DFT results

Ni4ScAs2 in P4_2/mnm, (301) surface plane, spin polarization neglected by DFT-r2SCAN → E_surf 1.63 J/m^2
Al3CoLu2 in P6_3/mmc, (10-12) surface plane by DFT-r2SCAN → E_surf 1.65 J/m^2
InHfAg2 in Fm-3m, (111) surface plane by DFT-r2SCAN → E_surf 1.19 J/m^2
ordered Ge0.5Si0.5S2 in I-4, (100) surface plane by r²SCAN+rVV10 (remark: may be polar) → E_surf 0.77 J/m^2